{"compound": "tetragonal Mn2Fe3CoNi4", "space_group": "#99", "method": "DFT-r2SCAN", "magnetic moment [μB per atom]": 1.96}
{"compound": "MgGe2Br6", "space_group": "P-3m1", "method": "rVV10", "bulk modulus [GPa]": 21}